First-principles data

Compound & Space group & Method & Result \\
\hline
monoclinic Y$_3$PtGa$_3$ & C2/m, no. 12 & r²SCAN & Fermi-level density of states 0.47 per eV per atom \\
rhombohedral SrRhCuZn & R3m, no. 160 & r²SCAN & Rh–Zn nearest-neighbor distance 2.50 Å; Cu–Zn nearest-neighbor distance 2.51 Å; Sr–Cu nearest-neighbor distance 2.94 Å \\
monoclinic Au$_3$SnBi & P2$_1$/c, no. 14 & r²SCAN & bismuth 6s occupation number per atom 1.9; occupied Bi 6s band centre relative to E$_F$ -11.05 eV; bismuth 6p occupation number per atom 3.3; occupied Bi 6p band centre relative to E$_F$ -3.45 eV \\
SrMgAu2Zn & I-4m2 & r²SCAN & Im ε$_{inter}$ at ħω = 0.5 eV 57; Im ε$_{inter}$ at ħω = 0.75 eV 50; Im ε$_{inter}$ at ħω = 1 eV 54; Im ε$_{inter}$ at ħω = 1.25 eV 29; Im ε$_{inter}$ at ħω = 1.5 eV 22; Im ε$_{inter}$ at ħω = 2 eV 8.5 \\
triclinic C$_{12}$H$_7$CuF$_5$N & P-1, no. 2 & r2SCAN+rVV10 & m$_e$* 2.90 m_0 \\
orthorhombic Cs$_3$CuCl$_5$ & Ibam, no. 72 & r2SCAN+rVV10 & shear modulus 8.2 GPa; Young's modulus of elasticity 20.8 GPa; Poisson's ratio 0.27; theoretical density 3.55 g/cm³; modulus of hydrostatic compression 15.0 GPa; universal anisotropy index (5G_V/G$_R$ + K$_V$/K$_R$ − 6) 0.45 \\
monoclinic AlSb$_3$Se$_6$ & P2$_1$/m, no. 11 & r2SCAN+rVV10 & aluminum electric field gradient (V$_{zz}$) 2.38 ×10²¹ V/m²; Al quadrupolar asymmetry parameter η$_Q$ 0.57; abs(C$_Q$) for Al 8.45 MHz; highest nuclear quadrupole resonance frequency of aluminum 2.40 MHz \\
orthorhombic Bi$_2$NiO$_6$ & Pnnm, no. 58 & r2SCAN+U & m$_e$* 1.30 m_0 \\